Within r²SCAN, Co2PdTe2 (I4/mmm) is found to have a volumetric mass density of 8.55 g/cm^3, an energy above the convex hull of competing phases of 402 meV per atom, a cohesive energy (E_coh) of 3.42 eV per atom and a density of states at the Fermi energy of 0.60 per eV per atom. Within r²SCAN, V2Pd2Pt (Immm) is found to have a formation energy of -0.43 eV per atom.